{"compound": "amorphous In-Ga-Zn oxide (In:Ga:Zn = 10:1:1)", "system": "In atom (bonded to 5 O; 3.65 Å from the defect) at an O vacancy (charge 0; the missing O was bonded to 2 In, 1 Ga and 1 Zn; nearest metals In at 1.4 Å, Ga at 1.7 Å, In at 2.5 Å, Zn at 2.6 Å and In at 3.5 Å)", "method": "HSE06 on r2SCAN geometries", "remark": "such values missed their lab check, which had only other elements; a learned potential made the glass", "quadrupole coupling C_Q of ¹¹⁵In [MHz]": 203}
{"compound": "a-InZnO (In:Zn = 5:1)", "system": "In atom (neighbours O at 2.02, 2.19, 2.28, 2.30 and 2.64 Å; H at 1.83 Å; nearest metal In at 3.17 Å; 1.83 Å from the defect) at interstitial H (charge -1; as H on metal; nearest metals In at 1.8 Å, In at 2.3 Å, In at 2.4 Å, In at 3.6 Å and In at 3.7 Å)", "method": "r2SCAN", "remark": "such values missed their lab check, which had only other elements; a learned potential made the glass; usually not the lowest form at this charge; includes a lasting rearrangement of the glass", "quadrupole coupling C_Q of ¹¹⁵In [MHz]": 324, "field-gradient asymmetry η": 0.80}
{"compound": "amorphous 3:1:1 indium-gallium-zinc oxide", "system": "In atom (bonded to 5 O; 3.48 Å from the defect) at an O vacancy holding two H (charge 0; as two H on metals; the missing O was bonded to 2 In and 1 Ga; nearest metals In at 1.8 Å, Ga at 2.0 Å, In at 2.9 Å, Zn at 3.1 Å and In at 3.3 Å)", "method": "r2SCAN", "remark": "such values missed their lab check, which had only other elements; a learned potential made the glass; includes a lasting rearrangement of the glass", "quadrupole coupling C_Q of ¹¹⁵In [MHz]": -208, "field-gradient asymmetry η": 0.72}
{"compound": "a-InZnO (In:Zn = 2:1)", "system": "In atom (bonded to 5 O; to 6 O without the defect; 2.61 Å from the defect) at an O vacancy holding one H (charge +1; as H on metal; the missing O was bonded to 4 In; nearest metals In at 1.9 Å, In at 2.1 Å, In at 2.4 Å, In at 2.6 Å and In at 3.3 Å)", "method": "r2SCAN", "remark": "such values missed their lab check, which had only other elements; a learned potential made the glass; the sign means little, as η is near 1", "quadrupole coupling C_Q of ¹¹⁵In [MHz]": -200, "field-gradient asymmetry η": 0.95}
{"compound": "amorphous In-Ga-Zn oxide (In:Ga:Zn = 2:1:2)", "system": "In atom (neighbours O at 2.16, 2.25, 2.31, 2.33 and 2.34 Å; H at 1.87 Å; nearest metal Zn at 2.88 Å; 1.87 Å from the defect) at an O vacancy holding one H (charge -1; as H on metal; the missing O was bonded to 1 In, 1 Ga and 1 Zn; nearest metals Ga at 1.8 Å, Zn at 1.9 Å, Zn at 2.5 Å, In at 2.7 Å and Ga at 3.6 Å)", "method": "r2SCAN", "remark": "such values missed their lab check, which had only other elements; a learned potential made the glass; it may ionize in a larger cell; metals trap two of the electrons, and in HSE06 such forms are almost never as stable as charge +1", "quadrupole coupling C_Q of ¹¹⁵In [MHz]": -154, "field-gradient asymmetry η": 0.41}
{"compound": "a-InGaO (In:Ga = 2:1)", "system": "In atom (bonded to 5 O; to 6 O without the defect; 2.69 Å from the defect) at interstitial H (charge -1; as H on metal; nearest metals In at 1.7 Å, In at 2.7 Å, In at 2.9 Å, In at 3.3 Å and In at 3.4 Å)", "method": "HSE06 on r2SCAN geometries", "remark": "such values missed their lab check, which had only other elements; a learned potential made the glass; usually not the lowest form at this charge; includes a lasting rearrangement of the glass", "quadrupole coupling C_Q of ¹¹⁵In [MHz]": -206}
{"compound": "amorphous 4:1:1 indium-gallium-zinc oxide", "system": "In atom (bonded to 6 O; 3.92 Å from the defect) at an O vacancy holding one H (charge +1; as H on metal; the missing O was bonded to 2 In, 1 Ga and 1 Zn; nearest metals Ga at 1.9 Å, In at 2.3 Å, Zn at 2.5 Å, In at 2.7 Å and In at 3.9 Å)", "method": "LAK on r2SCAN geometries", "remark": "such values missed their lab check, which had only other elements; a learned potential made the glass", "quadrupole coupling C_Q of ¹¹⁵In [MHz]": -83}
{"compound": "amorphous 3:2:1 indium-gallium-zinc oxide", "system": "In atom (with a share of the trapped electrons; neighbours O at 2.16, 2.19, 2.26 and 2.38 Å; nearest metal In at 3.12 Å; 3.23 Å from the defect) at interstitial H (charge -1; as a hydroxyl; nearest metals Ga at 2.5 Å, In at 2.6 Å, Zn at 2.6 Å, Zn at 3.0 Å and In at 3.1 Å)", "method": "HSE06 on r2SCAN geometries", "remark": "such values missed their lab check, which had only other elements; a learned potential made the glass; it may ionize in a larger cell; metals trap two of the electrons, and in HSE06 such forms are almost never as stable as charge +1; includes a lasting rearrangement of the glass", "quadrupole coupling C_Q of ¹¹⁵In [MHz]": 234, "field-gradient asymmetry η": 0.62}